{"compound": "InGeBr3", "space_group": "Cmcm", "method": "r2SCAN+rVV10 shifted to the HSE06 gap", "theoretical onset above band gap [eV]": 0.22, "onset of direct absorption at 10 per μm [eV]": 2.91, "direct absorption at 589 nm [per μm]": 0.00, "efficiency of an ideal solar cell 0.5 μm thick by direct absorption [%]": 9.9}